Computed values

C_O defect near the interface between amorphous Al₂O₃ and the amorphous In₃GaZn₂O₈ beneath it, 2.3 Å into the a-In₃GaZn₂O₈ from interface 1 by HISS (remark: one site in one model; shallow levels aren't counted; a nearby site is lower; a lower state of another sort isn't counted; includes a wider rearrangement of the stack) -> lowest-formation-energy charge state with the Fermi level at the valence band edge of amorphous In₃GaZn₂O₈ 6 e, stable charge state with the Fermi level at the conduction band minimum of a-In₃GaZn₂O₈ 4 e